Computed values

formula	space group	case	theory	remark	surface energy [J/m2]
pyrochlore Nb$_2$Hg$_2$O$_7$	-	(210) surface	DFT-r2SCAN	-	1.00
Li2Ba2AgAsTe2	P63mc	(10-14) surface	r2SCAN+rVV10	may be polar	0.67
cubic OsTeS	P2$_1$3, no. 198	(111) surface	r2SCAN+rVV10	may be polar	1.64
monoclinic strontium neodymium gallium oxide SrNd$_2$Ga$_2$O$_7$	Cc, no. 9	(001) surface	DFT-r2SCAN	-	1.30
CeSn3O8	P2/c	(21-1) surface	DFT-r2SCAN	-	1.30
monoclinic tin dioxide (SnO$_2$)	P2$_1$/c, no. 14	(111) surface	r2SCAN+rVV10	-	1.67
cubic gold mercury antimonide Au$_4$HgSb$_{12}$	Im$\bar{3}$, no. 204	(310) surface	DFT-r2SCAN	-	0.37
triclinic Be$_8$Ge$_8$P$_{15}$N	P1, no. 1	(111) surface	DFT-r2SCAN	-	1.15
monoclinic lithium nickel hafnium oxide Li$_4$NiHfO$_6$	C2, no. 5	(10$\bar{1}$) surface, no spin	DFT-r2SCAN	-	1.08
hexagonal Pb$_3$LiSiSe$_4$I$_3$	P6$_3$, no. 173	(10$\bar{1}$0) surface, another cut	DFT-r2SCAN	-	0.15
CsSrRu2Rh2Ge2As2	P-4m2	(001) surface	DFT-r2SCAN	-	0.33
Ac3BC2N	Cmcm	(010) surface	DFT-r2SCAN	-	0.74
tetragonal vanadium aluminum germanide VAl$_2$Ge	I4/mmm, no. 139	(112) surface	DFT-r2SCAN	-	1.07
orthorhombic Sc$_2$TeS$_2$	Immm, no. 71	(011) surface	DFT-r2SCAN	-	0.38
cubic lanthanum tantalum nitride La$_6$TaN$_8$	Fm$\bar{3}$m, no. 225	(100) surface	DFT-r2SCAN	-	0.62
orthorhombic Zr$_2$Sn intermetallic	Pnma, no. 62	(011) surface	DFT-r2SCAN	-	1.60
tetragonal lithium zinc aluminum arsenide LiZnAlAs$_2$	P$\bar{4}$m2, no. 115	(100) surface	DFT-r2SCAN	-	0.66
cubic ScVFe$_2$ intermetallic	Fm$\bar{3}$m, no. 225	(311) surface	DFT-r2SCAN	-	1.55
monoclinic Be$_3$GePN$_5$	C2, no. 5	(21$\bar{1}$) surface	DFT-r2SCAN	may be polar	2.51
orthorhombic platinum silicide Pt$_4$Si	Cmmm, no. 65	(131) surface	DFT-r2SCAN	-	1.63
pyrite-type platinum dibismuthide	-	(210) surface	r2SCAN+rVV10	-	0.90
hexagonal lanthanum tin selenide La$_5$Sn$_3$Se	P6$_3$/mcm, no. 193	(10$\bar{1}$2) surface	DFT (LDA)	-	1.01
tetragonal PdSn$_2$ intermetallic	P4/mbm, no. 127	(101) surface	DFT-r2SCAN	-	0.65
monoclinic scandium titanium nitride Sc$_3$Ti$_3$N$_5$	C2/m, no. 12	(101) surface	DFT-r2SCAN	-	1.50